When Ag at the Σ13 (431)[-111] symmetric tilt grain boundary in fcc Cu (one solute atom per 0.98 nm²) is calculated with RPBE (remark: the same calculation in r2SCAN missed its lab check), the impurity segregation energy from substitutional solution in bulk copper, energetically most favourable site (negative if bound) is -0.53 eV.
When S at the coincidence interface of Cu(111) with N-terminated TiN(111) (substituting for Cu 1.4 Å from the interface plane, one solute atom per 0.66 nm², matched at 4:3 surface cells, rotated by 30°, TiN strained by -2.4% and -2.4%) is calculated with r²SCAN (remark: not checked against measurements; an idealized interface, with no sites tried inside the TiN), the segregation energy from substitutional solution in bulk copper (negative when the solute is bound) is -0.05 eV.